[PET-MAD-S 1.6 (machine-learned potential)] CsClF2 (R-3m): elastic stiffness constant C11 = 23.98 GPa, elastic stiffness constant C12 = 14.82 GPa, elastic stiffness constant C13 = 10.91 GPa, elastic stiffness constant C33 = 8.90 GPa, elastic stiffness constant C44 = -2.90 GPa
[MACE-MPA-0 (machine-learned potential)] IrNaS2 (R-3m): elastic stiffness constant C11 = 125.0 GPa, elastic stiffness constant C12 = 41.89 GPa, elastic stiffness constant C13 = 34.13 GPa, elastic stiffness constant C33 = 106.6 GPa, elastic stiffness constant C44 = -10.31 GPa
[PBEsol] ZrNb2Si2C5 (P3m1) (remark: doubtful: the cell is unstable against strain in DFT): elastic stiffness constant C11 = 317.7 GPa, elastic stiffness constant C12 = 106.5 GPa, elastic stiffness constant C13 = 125.4 GPa, elastic stiffness constant C33 = 376.0 GPa, elastic stiffness constant C44 = -46.54 GPa
[PET-OMAD-S (machine-learned potential)] PdGa7 (Fm-3m): elastic stiffness constant C11 = 74.87 GPa, elastic stiffness constant C12 = 77.76 GPa, elastic stiffness constant C44 = -7.01 GPa
[PBEsol] AuSbO4 (I-4): elastic stiffness constant C11 = 111.3 GPa, elastic stiffness constant C12 = -27.36 GPa, elastic stiffness constant C13 = 33.04 GPa, elastic stiffness constant C33 = 44.90 GPa, elastic stiffness constant C44 = 15.82 GPa
[HSE06] Sn8PtHg3 (Pm-3m): elastic stiffness constant C11 = 64.36 GPa, elastic stiffness constant C12 = 45.95 GPa, elastic stiffness constant C44 = -0.07 GPa
[PBEsol] Rb4OSe (P4/mmm) (remark: doubtful: the cell is unstable against strain in DFT): elastic stiffness constant C11 = 26.89 GPa, elastic stiffness constant C12 = 14.95 GPa, elastic stiffness constant C13 = 10.32 GPa, elastic stiffness constant C33 = 46.92 GPa, elastic stiffness constant C44 = -8.25 GPa
[PBEsol] PdZnF4 (I-4): elastic stiffness constant C11 = 46.50 GPa, elastic stiffness constant C12 = 0.51 GPa, elastic stiffness constant C13 = 16.14 GPa, elastic stiffness constant C33 = 10.76 GPa, elastic stiffness constant C44 = 6.50 GPa
[MACE-MPA-0 (machine-learned potential)] Pt3HfB (Pm-3m) (remark: doubtful: the cell is unstable against strain in DFT): elastic stiffness constant C11 = 280.0 GPa, elastic stiffness constant C12 = 151.4 GPa, elastic stiffness constant C44 = -25.85 GPa
[PET-MAD-S 1.6 (machine-learned potential)] Hf2ZnGa (Fm-3m) (remark: doubtful: the cell is unstable against strain in DFT): elastic stiffness constant C11 = 109.5 GPa, elastic stiffness constant C12 = 117.8 GPa, elastic stiffness constant C44 = 62.25 GPa
[MACE-MPA-0 (machine-learned potential)] GaZnPdCu (F-43m): elastic stiffness constant C11 = 116.5 GPa, elastic stiffness constant C12 = 119.3 GPa, elastic stiffness constant C44 = 53.53 GPa
[PET-OMat-S (machine-learned potential)] GaMo2Ti (P4/mmm) (remark: doubtful: the cell is unstable against strain in DFT): elastic stiffness constant C11 = 211.2 GPa, elastic stiffness constant C12 = 229.8 GPa, elastic stiffness constant C13 = 121.9 GPa, elastic stiffness constant C33 = 263.8 GPa, elastic stiffness constant C44 = 76.83 GPa
[PET-OMat-S (machine-learned potential)] AgCu2Ru (F-43m) (remark: doubtful: the cell is unstable against strain in DFT): elastic stiffness constant C11 = 133.8 GPa, elastic stiffness constant C12 = 150.4 GPa, elastic stiffness constant C44 = 63.67 GPa
[PBEsol] AlPtIrMn (F-43m) (remark: doubtful: the cell is unstable against strain in DFT): elastic stiffness constant C11 = 136.1 GPa, elastic stiffness constant C12 = 269.3 GPa, elastic stiffness constant C44 = 126.0 GPa
[PBEsol] Ag2GeTeO6 (R3) (remark: doubtful: the cell is unstable against strain in DFT): elastic stiffness constant C11 = 210.2 GPa, elastic stiffness constant C12 = 107.6 GPa, elastic stiffness constant C13 = 72.95 GPa, elastic stiffness constant C33 = 138.5 GPa, elastic stiffness constant C44 = -5.84 GPa
[PET-OMAD-S+D3(BJ) (machine-learned potential)] Bi3GaSe6 (R3m): elastic stiffness constant C11 = 59.36 GPa, elastic stiffness constant C12 = 61.03 GPa, elastic stiffness constant C13 = 36.15 GPa, elastic stiffness constant C33 = 67.15 GPa, elastic stiffness constant C44 = 13.55 GPa
[PET-OMat-S (machine-learned potential)] PbAlP (P3m1): elastic stiffness constant C11 = 85.78 GPa, elastic stiffness constant C12 = 35.12 GPa, elastic stiffness constant C13 = 34.47 GPa, elastic stiffness constant C33 = 85.26 GPa, elastic stiffness constant C44 = -3.04 GPa
[SevenNet-0 (machine-learned potential)] OsSc2Ca3 (P4/mmm): elastic stiffness constant C11 = 76.95 GPa, elastic stiffness constant C12 = 31.97 GPa, elastic stiffness constant C13 = 27.87 GPa, elastic stiffness constant C33 = 42.10 GPa, elastic stiffness constant C44 = 1.83 GPa
[LDA] RbAgCl2 (P4/nmm) (remark: doubtful: the cell is unstable against strain in DFT): elastic stiffness constant C11 = 20.85 GPa, elastic stiffness constant C12 = 39.15 GPa, elastic stiffness constant C13 = 16.67 GPa, elastic stiffness constant C33 = 52.12 GPa, elastic stiffness constant C44 = 3.72 GPa
[SevenNet-0 (machine-learned potential)] CaZn2SnSi (I-4m2) (remark: doubtful: the cell is unstable against strain in DFT): elastic stiffness constant C11 = 60.92 GPa, elastic stiffness constant C12 = 67.20 GPa, elastic stiffness constant C13 = 58.95 GPa, elastic stiffness constant C33 = 92.66 GPa, elastic stiffness constant C44 = 4.16 GPa
[PBEsol] Al2CuPt3 (P4/mmm) (remark: doubtful: the cell is unstable against strain in DFT): elastic stiffness constant C11 = 213.0 GPa, elastic stiffness constant C12 = 238.9 GPa, elastic stiffness constant C13 = 153.8 GPa, elastic stiffness constant C33 = 378.2 GPa, elastic stiffness constant C44 = 89.55 GPa
[PBEsol] SnCaN2 (P4/nmm) (remark: doubtful: the cell is unstable against strain in DFT): elastic stiffness constant C11 = 73.94 GPa, elastic stiffness constant C12 = 199.7 GPa, elastic stiffness constant C13 = 59.10 GPa, elastic stiffness constant C33 = 217.4 GPa, elastic stiffness constant C44 = 36.65 GPa
[r2SCAN] SnZn3Te4 (I-42m) (remark: doubtful: the cell is unstable against strain in DFT): elastic stiffness constant C11 = 52.85 GPa, elastic stiffness constant C12 = 36.16 GPa, elastic stiffness constant C13 = 35.87 GPa, elastic stiffness constant C33 = 49.85 GPa, elastic stiffness constant C44 = -28.04 GPa
[PET-OMAD-S (machine-learned potential)] PdNaRbC2 (P3m1): elastic stiffness constant C11 = 31.44 GPa, elastic stiffness constant C12 = 22.65 GPa, elastic stiffness constant C13 = 15.69 GPa, elastic stiffness constant C33 = 279.2 GPa, elastic stiffness constant C44 = 3.78 GPa